DFT results

Ag10FeCu5 (space group No. 99), dopant pair: middle by r2SCAN meta-GGA => near-Fermi-level density of states (DOS, window half-width ≈ 0.4 eV) 0.395 states/eV per atom, degree of spin polarisation around EF -31.08 %, total spin moment ms of the cell 6.032 Bohr magnetons, largest local magnetic moment (spin contribution) 3.140 Bohr magnetons
Sc3VRu4 (space group No. 166), Ti_V, 1 in every 4 substituted by HSE12s => near-Fermi-level density of states (DOS, window half-width ≈ 0.4 eV) 0.430 states/eV per atom